DFT results

| formula | system | method | remark | result |
|---|---|---|---|---|
| hydroxylated monoclinic HfO₂ (1̄11) facet with 2.3 terminal OH and 2.3 μ-OH groups per nm² | Cl atom (bonded to Ta, and to Hf of the surface; Cl-Ta 2.48 Å, Cl-surface Hf 2.62 Å) of intact adsorbed TaCl5, surface coverage 0.76 nm⁻² | r2SCAN on r2SCAN+rVV10 geometries | a bond of the surface opens | Q_Bader of Cl (ground state) -0.61 e; atoms-in-molecules (AIM) charge on Cl with the core vacancy present and its charge counted 0.04 e; screening electrons gained by the adsorbate with the core hole (Bader count, which overstates charge transfer) 0.18 |
| β-Si3N4(0001) with 6.0 Cl and 6.0 NH per nm² | surface Cl atom (bonded to Si; level with the surface's top heavy atom; one of 9 alike) | r2SCAN on r2SCAN+rVV10 geometries | - | Q_Bader of Cl (ground state) -0.76 e; atoms-in-molecules (AIM) charge on Cl with the core vacancy present and its charge counted 0.01 e |
| SiO₂ (amorphous, 4.1 surface OH per nm²) | Cl atom (bonded to Zr; one of 4 alike) of intact adsorbed ZrCl4, surface coverage 0.69 nm⁻² | r2SCAN on r2SCAN+rVV10 geometries | one small patch, and a learned potential made the glass; the surface is metastable, as it has a lower form | Q_Bader of Cl (ground state) -0.66 e; atoms-in-molecules (AIM) charge on Cl with the core vacancy present and its charge counted 0.06 e; screening electrons gained by the adsorbate with the core hole (Bader count, which overstates charge transfer) 0.10; initial-state Cl 2p3/2 CLS range over like atoms (max − min) 0.43 eV |
| clean a-Al₂O₃ slab | Cl atom (bonded to Al of the surface) of reacted HfCl4 (split into Cl3Hf (on Al and O) and Cl (on Al)), surface coverage 0.90 nm⁻² | r2SCAN on r2SCAN+rVV10 geometries | one small patch, and a learned potential made the glass; other products may be lower | Q_Bader of Cl (ground state) -0.81 e; atoms-in-molecules (AIM) charge on Cl with the core vacancy present and its charge counted -0.01 e; screening electrons gained by the adsorbate with the core hole (Bader count, which overstates charge transfer) 0.13 |
| NiSi(010) (clean surface, Pnma indexing, b = shortest axis) | Cl atom (in BCl2; bonded to B) of reacted BCl3 (split into BCl2 (on Ni and Si) and Cl (on Si)), surface coverage 0.89 nm⁻² | r2SCAN on r2SCAN+rVV10 geometries | the thin slab distorts; the surface is metastable, as it has a lower form; other products may be lower | Q_Bader of Cl (ground state) -0.71 e; atoms-in-molecules (AIM) charge on Cl with the core vacancy present and its charge counted -0.04 e; screening electrons gained by the adsorbate with the core hole (Bader count, which overstates charge transfer) 0.83 |
| bare Ru(0001) | Cl atom (bonded to W, and to Ru of the surface; one of 2 alike) of intact adsorbed WCl5, coverage 0.99 per nm² | r2SCAN on r2SCAN+rVV10 geometries | at best metastable, as a reacted form is lower | Q_Bader of Cl (ground state) -0.49 e; atoms-in-molecules (AIM) charge on Cl with the core vacancy present and its charge counted -0.02 e; screening electrons gained by the adsorbate with the core hole (Bader count, which overstates charge transfer) 0.71 |
| unpassivated silicon (100) in the p(2×2) tilted-dimer structure | Cl atom (bonded to Si of the surface) of reacted SiMeCl3 (split into CH3Cl2Si (on Si) and Cl (on Si)), surface coverage 0.85 nm⁻² | r2SCAN on r2SCAN+rVV10 geometries | other products may be lower | Q_Bader of Cl (ground state) -0.77 e; atoms-in-molecules (AIM) charge on Cl with the core vacancy present and its charge counted -0.03 e; screening electrons gained by the adsorbate with the core hole (Bader count, which overstates charge transfer) 0.16 |
| adsorbate-free Mo(110) | Cl atom (in Cl4Mo; bonded to Mo, and to Mo of the surface; one of 2 alike) of the adsorbed product of the step MoCl5 → MoCl4* + Cl*, surface coverage 0.89 nm⁻² | r2SCAN on r2SCAN+rVV10 geometries | the product may have lower forms | Q_Bader of Cl (ground state) -0.61 e; atoms-in-molecules (AIM) charge on Cl with the core vacancy present and its charge counted -0.06 e; screening electrons gained by the adsorbate with the core hole (Bader count, which overstates charge transfer) 0.68; initial-state Cl 2p3/2 CLS range over like atoms (max − min) 0.05 eV |
| bare RuAl(110) | Cl atom (bonded to W, and to Ru of the surface; Cl-W 2.32 Å, Cl-surface Ru 2.41 Å) of intact adsorbed WOCl4, coverage 1.00 per nm² | r2SCAN on r2SCAN+rVV10 geometries | at best metastable, as a reacted form is lower | Q_Bader of Cl (ground state) -0.47 e; atoms-in-molecules (AIM) charge on Cl with the core vacancy present and its charge counted -0.01 e; screening electrons gained by the adsorbate with the core hole (Bader count, which overstates charge transfer) 0.72 |